DFT results

cubic Y2O3 in Ia-3, interstitial H next to interstitial H, charge +1, spin 1/2, about C1 symmetry, nucleus: Y with 6 O at 2.28 to 2.30 Å and 1 H at 2.44 Å, 2.44 Å from the atom with the most spin | DD-PBE0 on HSE06 geometries (remark: this charge is never the stable one; the isotropic part lacks core polarization) | isotropic ⁸⁹Y hyperfine coupling a: 9.01 MHz | axial ⁸⁹Y hyperfine coupling b (A∥ = a + 2b): -0.28 MHz